DFT results

When Zn2NiAsO6 [C2/c] is calculated with r2SCAN+U, the hole effective mass along a direction 6° from [101] is 3.5 m_0, the hole effective mass along a direction 27° from [10−1] is 18 m_0 and the mh* (∥ b) is 48 m_0.